DFT results

1. Mg4 S5 Te3 Zn4 [P3m1, trigonal], Te-site Bi (site 3 of 3), site fraction 1/9: BEEF-vdW (remark: doubtful: it includes the strain energy of another functional's geometry) energy of substitution 2.28 eV
2. 1T-titanium diselenide [P-3m1, trigonal], Ti-site Y, site fraction 1/9: LDA (remark: doubtful: it includes the strain energy of another functional's geometry) energy of substitution -0.33 eV
3. In3 Se4 [R-3m, rhombohedral], In-site Co (3-fold site), site fraction 1/12: HSE06 (remark: doubtful: it includes the strain energy of another functional's geometry) energy of substitution -0.14 eV
4. FrRb2Au3Bi2 [R-3m], Ge substituting for Bi, 1 in 8: PBEsol (remark: doubtful) energy of substitution 0.54 eV